Within r2SCAN meta-GGA, a neutral missing K atom (site 1 of 2) in K₃ZrTa₂O₉ in P3̄m1, No. 164 (simulation box of 45 atoms) is found to have a mean density of states in a window of roughly ±0.4 eV centred on EF of 0.445 states/eV per atom.

Within r2SCAN meta-GGA, the (100) surface plane of UFe₂CSi in Cmcm, No. 63 (slab thickness = 7.3 Å) (remark: doubtful: it includes the strain energy of another functional's geometry) is found to have a surface energy per unit area of 2.5 J/m2.